formula; case; functional; remark; result
gaseous SF; name: sulfur monofluoride; ωB97X-D3(BJ); -; S-F distance 1.597 Å
gaseous SF4Br; name: bromotetrafluorosulfur; ωB97X-D3(BJ); "a species has a lower, rearranged form; the neutral has a lower form"; "S-F distance (center to ligand) 1.625 Å; S-Br distance 2.184 Å; Br-S-F angle 93 degrees; smallest F-S-F angle 90 degrees; largest F-S-F angle 174 degrees"